cubic magnesium iron oxide (Mg6FeO8) (Fm-3m)
functional: r2SCAN
formation energy: -2.66 eV atom⁻¹

tetragonal niobium arsenide (NbAs) (I41md)
functional: r2SCAN
formation energy: -0.79 eV atom⁻¹

hexagonal Y3Pt2In3 intermetallic (P-62m)
functional: r2SCAN
formation energy: -1.00 eV atom⁻¹

tetragonal magnesium gallium oxide (Mg3Ga2O6) (I4/mmm)
functional: r2SCAN
formation energy: -2.15 eV atom⁻¹

tetragonal V6CoPd intermetallic (P4/mmm)
functional: r2SCAN
formation energy: -0.05 eV atom⁻¹

Ti32C24N8S (Cm), no spin
functional: r2SCAN
formation energy: -1.17 eV atom⁻¹

tetragonal FePt2 intermetallic (I4/mmm)
functional: r2SCAN
formation energy: -0.31 eV atom⁻¹

HfNbO4 (I41md)
functional: r2SCAN
formation energy: -3.21 eV atom⁻¹

cubic Pd7Au intermetallic (Fm-3m)
functional: r2SCAN
formation energy: -0.02 eV atom⁻¹

triclinic Ba3BiCr4P8O32 (P1)
functional: r²SCAN+U
formation energy: -2.58 eV atom⁻¹

monoclinic lead magnesium oxide (Pb15MgO16) (Cm)
functional: HSE06+D3
formation energy: -1.11 eV atom⁻¹

orthorhombic gallium chloride (GaCl2) (Pnna), ISPIN = 1
functional: r²SCAN+rVV10
formation energy: -1.23 eV atom⁻¹
lab value: Ga2Cl4 (Pnna): formation enthalpy = -168.2 kcal/mol